Simulation summary

- Ba2Pd4As3P (P-4m2): r2SCAN average Bader volume of Ba 24.1 Å3, average Bader volume of Pd 19.4 Å3, average Bader volume of As 21.0 Å3, average Bader volume of P 19.1 Å3
- La2PtSe (R-3m, rhombohedral): r²SCAN+rVV10 average Bader volume of La 22.6 Å3, average Bader volume of Pt 33.6 Å3, average Bader volume of Se 34.0 Å3
- CaLaInSn (Pmmm, orthorhombic): r2SCAN average Bader volume of Ca 15.6 Å3, average Bader volume of La 25.8 Å3, average Bader volume of In 36.2 Å3, average Bader volume of Sn 40.4 Å3
- HgInIBr4 (C2/m, monoclinic): r²SCAN+rVV10 average Bader volume of Hg 25.4 Å3, average Bader volume of In 19.0 Å3, average Bader volume of I 47.4 Å3, average Bader volume of Br 40.1 Å3
- Y7BiSe5 (Cmcm, orthorhombic): r²SCAN+rVV10 average Bader volume of Y 18.2 Å3, average Bader volume of Bi 44.5 Å3, average Bader volume of Se 31.5 Å3
- Ta3NiRu2 (Cmmm): r2SCAN average Bader volume of Ta 13.9 Å3, average Bader volume of Ni 13.7 Å3, average Bader volume of Ru 18.0 Å3
- C34H44 (P-1, triclinic): r²SCAN+rVV10 average Bader volume of C 9.4 Å3, average Bader volume of H 6.9 Å3
- RbPmTe2 (R-3m, rhombohedral): r²SCAN+rVV10 average Bader volume of Rb 29.8 Å3, average Bader volume of Pm 20.9 Å3, average Bader volume of Te 51.4 Å3
- SrMg2PtAu (I4mm, tetragonal): r2SCAN average Bader volume of Sr 19.5 Å3, average Bader volume of Mg 7.1 Å3, average Bader volume of Pt 40.1 Å3, average Bader volume of Au 39.1 Å3
- NaMo2(PO4)3 (C2, monoclinic): r²SCAN+U average Bader volume of Na 9.4 Å3, average Bader volume of Mo 10.5 Å3, average Bader volume of P 2.8 Å3, average Bader volume of O 16.4 Å3
- Co4Au2Si7 (C2/m, monoclinic): r2SCAN average Bader volume of Co 12.6 Å3, average Bader volume of Au 20.2 Å3, average Bader volume of Si 12.2 Å3
- HfIrPt (Cmcm, orthorhombic): r2SCAN average Bader volume of Hf 11.9 Å3, average Bader volume of Ir 18.9 Å3, average Bader volume of Pt 19.6 Å3
- Hf2Al4C5 (R-3m, rhombohedral): r2SCAN average Bader volume of Hf 11.2 Å3, average Bader volume of Al 4.3 Å3, average Bader volume of C 18.1 Å3
- KSnSb (P63mc): r²SCAN+rVV10 average Bader volume of K 23.8 Å3, average Bader volume of Sn 39.8 Å3, average Bader volume of Sb 44.2 Å3
- calcium indium sulfide (P4122, tetragonal): r2SCAN average Bader volume of Ca 12.9 Å3, average Bader volume of In 17.4 Å3, average Bader volume of S 30.4 Å3
- BaNi2Rh (R-3m): r2SCAN average Bader volume of Ba 27.8 Å3, average Bader volume of Ni 15.7 Å3, average Bader volume of Rh 23.2 Å3